| Crystal | Case | Theory | Remark | Net spin on all the As atoms [electrons] | Net spin on all the Ga atoms [electrons] |
|---|---|---|---|---|---|
| gallium arsenide | complex formed by a Ga-on-As antisite defect and a Ga-on-As antisite defect, defect charge -1, electron spin 1/2, point symmetry ~C1 | HSE06 | sensitive to the k-mesh | 0.40 | 0.60 |